DFT results

| Compound | Space group | Case | Theory | Largest shift of a host atom [Å] |
|---|---|---|---|---|
| dinickel boride | I4/mcm | neutral B(i), 24-atom cell | GGA-PBEsol | 0.399 |
| wurtzite zinc telluride | - | neutral Te(i), 36-atom cell | GGA-PBEsol | 1.486 |
| rhenium nitride tetrachloride | I4 | neutral O(i), 24-atom cell | rev-vdW-DF2 | 1.028 |
| Si2CGe | Pmm2 | neutral Ge(i), 32-atom cell | GGA-PBEsol | 2.845 |